Simulation summary

crystal & case & method & remark & upper end of the range of unsigned ⁷¹Ga quadrupole couplings C_Q at 7 such gallium sites [MHz] & site-to-site variation (1σ) in the magnitude of the ⁷¹Ga nuclear quadrupole coupling constant C_Q among 7 gallium sites [MHz] \\
\hline
InGaZnO4 (amorphous, low density, 5.24 g/cm³) & metal with a share of the trapped electrons at an O vacancy holding one H (charge -1; with two electrons trapped on metals) & HSE06 on r2SCAN geometries & such values missed their lab check; a learned potential made the glass; some sites may ionize in a larger cell; most sites are probably less stable than at charge +1 & 34.9 & 9.3 \\